orthorhombic ordered Cs$_{0.5}$K$_{0.5}$MgSb$_{0.5}$As$_{0.5}$ (Imm2) / PBEsol / computed band gap: 1.08 eV
monoclinic Pb$_2$CoTeO$_6$ (C2/m), Ni$_\text{Co}$ center, 1 in 4 / r2SCAN / net spin moment of the cell: 11 μB / largest spin moment on one atom: 2.640 μB
tetragonal FrInO$_2$ (I-42d), (110) surface, 11.2 Å film / PET-MAD-S 1.6 (machine-learned potential) / surface energy: 0.77 J/m2
tetragonal Y$_2$BiO$_2$ (I4/mmm), Cd$_\text{Y}$ center, 10% Cd / r2SCAN / density of states within about 0.4 eV of the Fermi level: 0.132 states/eV per atom
In2Au2Sn (P21/m) / PBEsol / volume: 23.9 Å³/atom
Nb2Sn3S6Se4 (Cm) / TASK (remark: doubtful: the gap is so narrow that the bands may be inverted) / hole mass (harmonic mean over directions): 0.672 m_e
orthorhombic copper(III) oxide (Fdd2) / LDA (remark: doubtful: it includes the strain energy of another functional's geometry) / formation energy: -0.70 eV/atom
orthorhombic Fr$_2$TlTaO$_4$ (Imm2) / r2SCAN / lattice constant a: 6.425 Å / lattice constant b: 9.018 Å / lattice constant c: 7.097 Å
Cd2HgZnTe4 (Pm) / r2SCAN / lattice constant a: 7.480 Å / lattice constant b: 4.540 Å / lattice constant c: 7.900 Å
hexagonal ScTiPt (P-62m) / rVV10+SOC / density of states within about 0.4 eV of the Fermi level: 1.028 states/eV per atom
monoclinic V$_3$Mo$_5$N$_8$ (P2/m) / HSE03 / density of states within about 0.4 eV of the Fermi level: 0.314 states/eV per atom
orthorhombic TaMn$_2$B$_4$ (Immm), (010) surface, 6.2 Å film / vdW-DF2 / work function: 5.19 eV
monoclinic ordered Hf$_{0.8}$Zr$_{0.2}$Se$_2$ (C2/m), two-dimensional (2D) nanosheet, 2 layers / r2SCAN+D3(BJ)-ATM / ionization potential: 5.85 eV
orthorhombic GeGa$_2$O$_4$ (Ama2), Sn$_\text{Ga}$ center, 1 in 12 / PBEsol / substitution energy: 2.27 eV
tetragonal ordered InAs$_{0.5}$Sb$_{0.5}$ (I-42d), P$_\text{As}$ center, 1 in 8 / OFR2 / substitution energy: 0.07 eV
trigonal Ag$_2$Cu (P3m1), Li$_\text{Ag}$ center (site 6 of 6), 1 in 24 / HSE06 / substitution energy: -0.48 eV
low quartz (silica), Ir$_\text{Si}$ center, 1 in 9 / HSE06 / substitution energy: 10.15 eV
trigonal Rb$_2$LiAlF$_6$ (P-3m1), (11-20) surface, 8.8 Å film / r2SCAN+SOC / ionization potential: 7.61 eV
β-Al2TiO5 (Cmcm), Ru substituting for Ti, 1 in 6 / r2SCAN+D3(BJ) / net spin moment of the cell: 2 μB / largest spin moment on one atom: 1.233 μB
trigonal ordered K$_{1.5}$Na$_{1.5}$Bi (P3m1) / PET-OMat-S (machine-learned potential) / shear modulus (Hill average): 7.22 GPa / Young's modulus (Hill average): 18.17 GPa / elastic constant C11: 25.64 GPa / elastic constant C12: 8.44 GPa / elastic constant C13: 5.88 GPa / elastic constant C33: 22.11 GPa
tetragonal CaZrFe$_4$Si$_4$ (P4/mmm), Zn$_\text{Si}$ center (5-fold site), 1 in 16 / PBEsol / density of states within about 0.4 eV of the Fermi level: 0.936 states/eV per atom
trigonal B$_3$P$_2$As (P3m1), (11-20) surface, 6.5 Å film / r2SCAN / surface energy: 1.83 J/m2
FeCoAl2 (Fm-3m), (110) surface, 8.0 Å film / r2SCAN / magnetic moment: 0.52 μB/atom
orthorhombic Cd$_5$ZnS$_4$Se$_2$ (Pmm2), neutral V$_\text{S}$ center (site 2 of 3), 24-atom cell, from the pure elements / HSE06 (remark: doubtful: it includes the strain energy of another functional's geometry) / formation energy: 2.96 eV
Fe6GaAl (P4/mmm), Pb substituting for Al, 1 in 4 / r2SCAN / substitution energy: 2.51 eV
SrRh6Sb3As (P-6m2), Ni substituting for Rh (11-fold site), 1 in 18 / WC / density of states within about 0.4 eV of the Fermi level: 0.485 states/eV per atom
SrSi7P10 (P1) / HSE06 / formation energy: -0.32 eV/atom
rhombohedral perovskite lanthanum aluminate, W$_\text{La}$ center, 1 in 8 / HSE12s (remark: doubtful) / computed widest gap near the Fermi level: 3.504 eV [measured: undoped LaAlO3 (perovskite, R-3c): band gap 5.6 eV]
hexagonal Hf$_4$GaAsN$_2$ (P-6m2) / r2SCAN / formation energy: -1.29 eV/atom
rhombohedral InSbSnS (R3m), (11-20) surface, 7.1 Å film / HSE06 (remark: doubtful: it includes the strain energy of another functional's geometry) / surface energy: 0.23 J/m2
rhombohedral RbBrF$_2$ (R-3m), (11-20) surface, 4.6 Å film / r2SCAN / electron affinity: 2.90 eV
orthorhombic ordered Zr$_{0.75}$Ti$_{0.25}$N (Cmmm), neutral N$_\text{i}$ center, 32-atom cell, from the pure elements / PET-OMat-S (machine-learned potential) / formation energy: 2.64 eV